Simulation summary

## a Ga dangling bond (backed by three N) with Si in place of the Ga near the interface of SiO2 on the polar faces of GaN, 0.6 Å into the GaN from interface 1, the Ga face, (0001), of GaN against SiO2
HISS results
remark: one site in one model; shallow levels aren't counted
charge state with minimum formation energy at the GaN VBM: 2 e
stable charge state at the CBM of GaN: 0.00 e